Simulation summary

rVV10 predicts that thallous fluoride (space group #129) (under 0.5 GPa pressure) has a calculated electronic band gap of 2.68 eV.